Within r2SCAN+rVV10 shifted to the HSE06 gap, Mg2BeBr6 [C2/c, no. 15] is found to have a zero-frequency electronic refractive index of 1.75, an electronic part of the relative permittivity (εel) of 3.08, a refractive index at a wavelength of 589 nm of 1.78, an optical birefringence (λ → ∞) of 0.025, a birefringence at 589 nm of 0.026 and a constringence of 37.

ordered W0.5Mo0.5SeS [P-6m2, no. 187] was studied in r2SCAN+rVV10 shifted to the HSE06 gap, where its zero-frequency electronic refractive index equals 3.48, its electronic part of the relative permittivity (εel) equals 12.1, its refractive index at a wavelength of 589 nm equals 4.52, its optical birefringence (λ → ∞) equals 0.741, its birefringence at 589 nm equals 1.830 and its direct absorption edge (α = 1 μm⁻¹) equals 2.01 eV.

iridium triiodide (IrI3) [R-3, no. 148] was studied in r2SCAN+rVV10 shifted to the HSE06 gap, where its zero-frequency electronic refractive index equals 2.68, its electronic part of the relative permittivity (εel) equals 7.20, its refractive index at a wavelength of 589 nm equals 3.04, its optical birefringence (λ → ∞) equals 0.188, its birefringence at 589 nm equals 0.257 and its direct absorption edge (α = 1 μm⁻¹) equals 2.44 eV.

Within r2SCAN shifted to the HSE06 gap, ZnAu2F8 [P21/c, no. 14] is found to have a zero-frequency electronic refractive index of 1.71, an electronic part of the relative permittivity (εel) of 2.92, a refractive index at a wavelength of 589 nm of 1.74, an optical birefringence (λ → ∞) of 0.247, a birefringence at 589 nm of 0.268 and a constringence of 32.

LiTlThS3 [Cmcm] was studied in r2SCAN+rVV10 shifted to the HSE06 gap, where its zero-frequency electronic refractive index equals 2.47, its electronic part of the relative permittivity (εel) equals 6.09, its refractive index at a wavelength of 589 nm equals 2.63, its optical birefringence (λ → ∞) equals 0.116, its birefringence at 589 nm equals 0.137 and its constringence equals 12.

Within r2SCAN shifted to the HSE06 gap, Li3PaS4 [P2/c, no. 13] is found to have a zero-frequency electronic refractive index of 2.41, an electronic part of the relative permittivity (εel) of 5.83, a refractive index at a wavelength of 589 nm of 2.61, an optical birefringence (λ → ∞) of 0.104, a birefringence at 589 nm of 0.135 and a constringence of 7.7.

C22H28Cd2Cl2N4O6 [P-1] was studied in r2SCAN+rVV10 shifted to the HSE06 gap, where its zero-frequency electronic refractive index equals 1.69, its electronic part of the relative permittivity (εel) equals 2.84, its refractive index at a wavelength of 589 nm equals 1.72, its optical birefringence (λ → ∞) equals 0.278, its birefringence at 589 nm equals 0.319 and its constringence equals 26.

Within r2SCAN shifted to the HSE06 gap, Ra3SiO5 [I4/mcm, no. 140] is found to have a zero-frequency electronic refractive index of 1.87, an electronic part of the relative permittivity (εel) of 3.51, a refractive index at a wavelength of 589 nm of 1.90, an optical birefringence (λ → ∞) of 0.004, a birefringence at 589 nm of 0.005 and a constringence of 46.